{"formula": "(100) ordered Mg0.75Zn0.25O surface", "sg": "Imm2", "case": "3.5 Å thick", "xc": "SevenNet-l3i5 (machine-learned potential)", "surface energy [J m⁻²]": 1.06}
{"formula": "Ba2ZnSn", "sg": "Fm-3m", "case": "(110) surface, 11.6 Å film", "xc": "DFT (LDA)", "remark": "doubtful: it includes the strain energy of another functional's geometry", "surface energy [J m⁻²]": 0.55}
{"formula": "(10-10) In3IrCa3Ge2 surface", "sg": "P-62m", "case": "6.3 Å thick", "xc": "DFT (r2SCAN)", "surface energy [J m⁻²]": 1.00}
{"formula": "(100) ordered Cd0.4Hg0.6Te surface", "sg": "Imm2", "case": "9.2 Å thick", "xc": "BEEF-vdW", "remark": "doubtful: it includes the strain energy of another functional's geometry", "surface energy [J m⁻²]": 0.18}
{"formula": "(10-10) SnAuSc surface", "sg": "P63mc", "case": "7.8 Å thick", "xc": "r2SCAN+D3(BJ)-ATM", "surface energy [J m⁻²]": 1.58}
{"formula": "Tl2ZrSe3", "sg": "P21/m", "case": "(010) surface, 6.0 Å film", "xc": "DFT (r2SCAN)", "surface energy [J m⁻²]": 0.40}
{"formula": "(001) Ga3La surface", "sg": "C2/m", "case": "13.9 Å thick", "xc": "PET-OMAD-S (machine-learned potential)", "surface energy [J m⁻²]": 0.69}
{"formula": "Ta3W4Mo", "sg": "P4/mmm", "case": "(110) surface, 9.0 Å film", "xc": "EAM (force field)", "surface energy [J m⁻²]": 2.24}